a near-interface N dangling bond back-bonded to three Ga for SiO2 on polar GaN faces (d = 1.1 Å into GaN, interface 2: N-polar GaN(000-1)/SiO2) was studied in HSE06 (remark: one site in one model; this method failed its lab check on Si and SiC), where its defect transition level (0/-1) above EV of GaN equals 1.71 eV, its E_CBM(GaN) − ε(0/-1) equals 1.50 eV, its (0/-1) charge transition level above the VBM of amorphous SiO2 equals 2.77 eV and its (0/-1) charge transition level below the CBM of amorphous SiO2 equals 4.70 eV.

Within a collision-limit estimate on PBE0-D3(BJ), the gas-phase reaction Ti(NMe2)3(NSi2H6) → Ti(NMe2)3 + NSi2H6 (NSi2H6: disilylamido) (remark: not checked against measurements) is found to have a log10 of the upper limit to the high-pressure-limit rate constant (s⁻¹) at 200 °C of -25.8, a log10 of the upper limit to the high-pressure-limit rate constant (s⁻¹) at 300 °C of -17.8 and a log10 of the upper limit to the high-pressure-limit rate constant (s⁻¹) at 400 °C of -12.3.

Within ωB97M-V/C-PCM//B3LYP-D4, hydrolytic Si–N scission by liquid H2O in a Si(OH)3-NH2 cluster representing silicon nitride (in neat water with 6 additional explicit waters, associative route) (remark: this method missed its lab check; the change with temperature is unreliable; ωB97M-V's Si-N barriers are far below those from measured etch rates) is found to have a decadic logarithm of the Eyring–Polanyi rate per bond in s⁻¹ at 80 °C in neat water of 3.5 and a decadic logarithm of the Eyring–Polanyi rate per bond in s⁻¹ at 160 °C in neat water of 3.3.

The reaction O-[C4H12NSi]* + Ru(EtCp)2 → O-Ru(EtCp)* + [C4H12NSi]EtCp (Ru(EtCp)2 = bis(ethylcyclopentadienyl)ruthenium) at a full inhibitor layer of bis(dimethylamino)dimethylsilane (bound by SiMe2(NMe2)2 + H* → SiC4H12N* + C2H7N; 1.8 per nm²) on amorphous Al2O3 with 7.2 OH per nm² (1.11 nm² cell, gas at 10 Pa) was studied in transition-state theory on rev-vdW-DF2//r2SCAN+rVV10 (remark: not checked against measurements; from a constrained structure, not a true saddle; one patch of a glass that a learned potential made; the slab has a lower form; with estimated vibrations), where its log10 k_fwd (k_fwd in s⁻¹, adsorbed reactant) at 250 °C equals -45.7.

Within RPBE, the BCC Mo asymmetric tilt GB (Σ3, GB planes (11 11 -4)/(1 1 16), tilt axis [1-10]) (remark: the same calculation in r2SCAN missed its lab check) is found to have a γGB of 1.332 J/m^2.

A C atom (in C4H10Al; bonded to 2 H, C and Al; one of 2 alike) of the adsorbed product of the step N-H* + AlEt3 → N-AlEt2* + C2H6 on AlN(10-10) with one NH2 on each surface Al atom and one H on each surface N atom (θ = 1.08 nm⁻²) was studied in PBEsol ΔSCF on r2SCAN+rVV10 geometries (remark: its lab check passed, but had no case like this; the product may have lower forms), where its C 1s BE (vs. E_vac of the adsorbate-free surface, one-point calibration to experiment) equals 287.82 eV.

Within transition-state theory on optB88-vdW//r2SCAN+rVV10, the reaction AlMe3 → AlMe2* + Me* (AlMe3 = trimethylaluminium) at a full inhibitor layer of (dimethylamino)trimethylsilane (bound by SiMe3(NMe2) → SiC5H14N* + ½ H2; 2.0 per nm²) on clean tungsten (110) surface (supercell area 1.48 nm², p_gas = 10 Pa) (remark: not checked against measurements; the product can fall back, so it assumes a further step that takes 1 s; with estimated vibrations) is found to have a lg(r_net / s⁻¹) per site, competing pathways excluded, T = 150 °C of 0.5, a lg(r_net / s⁻¹) per site, competing pathways excluded, T = 250 °C of -2.5 and a lg(r_net / s⁻¹) per site, competing pathways excluded, T = 350 °C of -4.5.

Within rev-vdW-DF2, the ALD surface step CH3OH* + O* → CH3O* + OH* on Ru(0001) with 11.8 nm⁻² of preadsorbed O (surface cell area 1.02 nm²) is found to have a r(O···H) of the scissile bond in the transition structure of 1.20 Å, a H-O separation at the saddle point for the nascent bond of 1.21 Å, a modulus of the imaginary harmonic frequency of the transition structure on a rigid slab of 767 cm^-1, a Bader charge on the adsorbate in the transition state (net) of -0.73 e and a zero-point energy correction to the forward activation energy of -0.13 eV.

In-site Sn (SnIn) in bixbyite In2O3 (Ia-3, No. 206) (substitutional 8a site bonded to 6 O, mean bond length at the site 2.18 Å, atoms exchanged with the pure elemental phases) was studied in HSE06 (remark: not checked against measurements), where its formation energy with the Fermi level at midgap equals -1.42 eV, its favored charge state for the Fermi level at the gap center equals 1 e and its formation energy at the VBM for charge state +1 equals -2.72 eV.

An O atom (bonded to 2 In and 2 Zn; 3.90 Å from the defect) at an O vacancy (charge 0; the missing O was bonded to 2 In and 1 Zn; nearest metals In at 2.0 Å, Zn at 2.1 Å, In at 2.6 Å, In at 2.7 Å and Ga at 3.4 Å) in amorphous In-Ga-Zn oxide (In:Ga:Zn = 3:1:1) was studied in LAK on r2SCAN geometries (remark: such values missed their lab check; a learned potential made the glass; it may ionize in a larger cell), where its ¹⁷O NMR quadrupolar coupling parameter C_Q equals -2.93 MHz.

gaseous RhBr(CO) (name: bromo(carbonyl)rhodium) was studied in binary-encounter-Bethe (BEB) theory on Hartree-Fock orbitals with an ωB97M-V threshold (remark: not checked against measurements; Hartree-Fock's electronic state may differ from DFT's), where its Maxwellian-averaged ionization rate coefficient at an electron temperature of 2 eV equals 5.9e-16 m³/s, its Maxwellian-averaged ionization rate coefficient at an electron temperature of 3 eV equals 3.9e-15 m³/s, its Maxwellian-averaged ionization rate coefficient at an electron temperature of 5 eV equals 2.1e-14 m³/s and its Maxwellian-averaged ionization rate coefficient at an electron temperature of 10 eV equals 9.5e-14 m³/s.

Within PBEsol on HSE06 geometries, the C-H pair (C_{i}–H_{i}) in Si-I (charge 0, spin 1/2, about C1 symmetry, nucleus: Si with 4 Si at 2.36 to 2.43 Å, 5.69 Å from the atom with the most spin) (remark: the isotropic part lacks core polarization) is found to have an isotropic hyperfine constant a(²⁹Si) of -64.1 MHz and a ²⁹Si dipolar hyperfine coupling T (A∥ = a_iso + 2T) of -4.18 MHz.

Within r2SCAN + transition-state theory, an O vacancy in amorphous InGaZnO4 of low density (5.53 g/cm³) (168-atom sample no. 1) (remark: a learned potential made the glass; not checked against measurements) is found to have a log D (base 10, D in cm²/s) at 100 °C with EF pinned at the CBM and trapping in the 0 charge state of -20.4, a log D (base 10, D in cm²/s) at 200 °C with EF pinned at the CBM and trapping in the 0 charge state of -16.5, a log D (base 10, D in cm²/s) at 300 °C with EF pinned at the CBM and trapping in the 0 charge state of -14.0 and a log D (base 10, D in cm²/s) at 400 °C with EF pinned at the CBM and trapping in the 0 charge state of -12.2.

The reaction Si-O + H2 → Si-H + H-O of one molecule with one Si-O bond in porous organosilicate glass (SiCOH) with two methyl groups to three Si (modelled as Si27C18O45H54) (mean over 3 typical bonds) was studied in r2SCAN on r2SCAN+rVV10 geometries (remark: the same calculation in r2SCAN+rVV10 missed its lab check on reaction energies; the glass is a bond-switching model), where its energy of reaction from the separated gas molecule and glass, negative when energetically favored equals 1.31 eV.

the gas-phase reaction Ti(C5Me5)(OMe)3 + NH3 → Ti(NH2)(OMe)3 + C5Me5H was studied in ωB97M(2)//PBE0-D3(BJ) (remark: not checked against measurements), where its enthalpy change of the reaction at 298 K equals 89.0 kJ/mol.

wurtzite-structure GaN with 8.33% of its cation sites occupied by La ((0001) layer biaxially strained by -2%, one Ga44La4N48 quasirandom cell, no configurational averaging) was studied in GGA-PBEsol (remark: not checked against measurements), where its longitudinal wave velocity along the c axis at constant electric displacement equals 7.39 km s⁻¹.